The etch step H(g) → H (on the site's own Si), with the surface's Si-C parted (the first reaction of H• near the Si-O back bond of (*CH2)2(*O)SiF; CH2 in place of two of the site's O neighbours) on α-cristobalite SiO2(101) surface with 4.9 single silanols/nm² (1.63 nm² surface cell) was studied in transition-state theory on r2SCAN+rVV10 (remark: this method missed its lab check on barriers; another bond may react more easily; semilocal DFT tends to lower or remove radicals' barriers), where its log10 of the rate of passage through the TS in s⁻¹ per free site from the gas-phase reactant at 1 Torr and 25 °C equals -6.1, its log10 of the rate of passage through the TS in s⁻¹ per free site from the gas-phase reactant at 1 Torr and 250 °C equals -1.5, its log10 of the rate of passage through the TS in s⁻¹ per free site from the gas-phase reactant at 1 Torr and 600 °C equals 1.0 and its log10(k/s⁻¹) for barrier crossing from the adsorbed state at 25 °C equals -1.2.